* a regular Si-O bond near the interface of amorphous SiO2 on amorphous InGaZnO4 (model 2), 2.1 Å into the amorphous SiO2 from interface 1, total charge 0, reaction: Si-O + a free H atom → Si• + H-O: LC-ωPBE (remark: one path at one site in one model; an end point may not be fully relaxed; a higher saddle may be missing; more than one step, with one saddle converged; the path dips below its end; not checked against measurements) barrier height for the reverse reaction 0.57 eV
* pristine CoSi₂(111) terminated by a complete Si–Co–Si triple layer, F atom (bonded to Si of the surface; one of 3 alike) of reacted ClF3 (split into Cl (on Si) and 3 × F (on Si)), adsorbed at an areal density of 0.91/nm²: PBEsol ΔSCF on r²SCAN+rVV10 geometries (remark: not checked against measurements; other products may be lower) shift in fluorine 1s binding energy, referred to the vacuum level by adding the adsorbate-free surface's work function, from the average for nonequivalent Cl-bonded F atoms in ClF₃ vapor -2.91 eV
* amorphous InGaZnO4 (cooled at 3 K/ps), O atom (bonded to 2 Ga and 1 Zn; 3.16 Å from the defect) at an O vacancy (charge +2; the missing O was bonded to 1 In, 2 Ga and 1 Zn; nearest metals In at 2.2 Å, Zn at 2.4 Å, Ga at 2.5 Å, Ga at 2.8 Å and In at 3.1 Å): r2SCAN (remark: such values missed their lab check; a learned potential made the glass) ¹⁷O quadrupole coupling constant (C_Q) 4.85 MHz, quadrupole asymmetry parameter η 0.34
* gaseous WF2, name: tungsten difluoride: ωB97M-V without VV10//ωB97X-D3(BJ) (remark: not checked against measurements; a ground state's spin is unsure) mean static electronic polarizability ⟨α⟩ 7.38 Å³
* decomposition of chemisorbed or physisorbed AlH₂I to surface-bound AlH₂ and I on Al/Ir-terminated IrAl(110): rev-vdW-DF2 (remark: this method missed its lab check; the barrier may be far too high, as the path may not begin at the reactant's lowest pose; the saddle is mainly another motion than the bond's breaking) energy of the activated complex relative to the reactant in the gas phase -3.01 eV
* CoCp2 adsorbed on 4H-SiC(0001), with one OH on each top Si atom, molecularly adsorbed at 1.02 per nm²: r²SCAN+rVV10 (remark: not checked against measurements; the gap nearly closes, so it's sensitive to the cell and method; an idealized termination) adsorption energy, negative when adsorption is favourable -0.53 eV
* Cu (Fm-3m), He trapped at a vacancy, He next to 12 Cu: r2SCAN (remark: rough, from a coarse k-mesh) relaxation volume 1.2 Å³
* a-In-Zn-O (cation ratio In:Zn = 1:3), O atom (bonded to 4 Zn; 3.59 Å from the defect) at an O vacancy holding one H (charge +1; as H on metal; the missing O was bonded to 1 In and 3 Zn; nearest metals Zn at 1.9 Å, Zn at 2.0 Å, In at 2.3 Å, Zn at 2.4 Å and Zn at 3.1 Å): HSE06 on r²SCAN geometries (remark: such values missed their lab check; a learned potential made the glass) ¹⁷O quadrupole coupling constant (C_Q) -1.35 MHz